First-principles data

Crystal  System  Functional  Y–C separation for the bond that undergoes scission in the reaction [Å]  Mayer bond order of the Y–C bond broken in the reaction  Al–C separation for the bond that undergoes scission in the reaction [Å]  Mayer bond order of the Al–C bond broken in the reaction  Y-C bond distance (bond that forms during the reaction) [Å]  Mayer bond order of the new Y–C bond made by the reaction
the reactant complex of the gas-phase ligand exchange YCp3 + Al(CH3)3 → Y(CH3)Cp2 + Al(CH3)2Cp  singlet  ωB97X-D3(BJ)  2.66  1.31  1.96  1.06  5.67  0.00